1. zinc-blende GaP (F-43m), interstitial Ar: DD-RSH-CAM distance from the Ar atom to its nearest neighbour, Ga (charge +2) 2.43 Å, distance from the Ar atom to its nearest neighbour, Ga (charge 0) 2.52 Å